Calculations on potassium metaaluminate (KAlO2) (P-3m1) with DFT (r2SCAN) yield a calculated smallest direct gap of 5.319 eV. Calculations on BaSrTa2O6 (barium strontium tantalum oxide) (P4/mmm) (+1.2% shear strain between [001] and [110]) with MACE-MPA-0 (machine-learned potential) yield a strain energy of 0.317 meV/atom and a shear stress τ of 0.619 GPa.